Calculated properties

a mean-field microkinetic model on optB88-vdW//rev-vdW-DF2 (worse than guessing on published processes) gives thermal atomic layer deposition of W on W(110) from WOCl<sub>4</sub> and SiH<sub>4</sub>, with WOCl<sub>4</sub> dosed first (doses: 10 Pa for 2 s then 100 Pa for 10 s, with 5 s purges) (remark: this model missed its lab check; some by-products' volatility is assumed; self-limited growth; the outcome rests on a by-product's vapour pressure, which is very unsure) a net W atom uptake per ALD cycle at 200 °C of 2.2 atoms/nm².